First-principles data

tetragonal lead titanate [P4mm, #99], uniaxial strain ε = -1.5% along [100] | DFT (PBE) | E(ε) − E(0) 1.187 meV atom⁻¹ | axial stress under uniaxial loading (tensile positive) -1.761 GPa